Simulation summary

## AlRuZr [P-62m], (10-10) surface, 14.7 Å slab
HSE06 results
work function: 3.84 eV

## RuS [P4/nmm], nanosheet, 2 ML
r2SCAN+rVV10+SOC results
work function: 4.83 eV